Computed values

PBE+D3(BJ) predicts that substitutional Bi on the Ir site in trigonal iridium ditelluride (1 of 9 replaced) has a density of states within about 0.4 eV of the Fermi energy of 0.433 states/eV per atom.
PBE+D3(BJ) predicts that SrAl2Si2 (P-3m1, #164) has a density of states within about 0.4 eV of the Fermi energy of 0.144 states/eV per atom.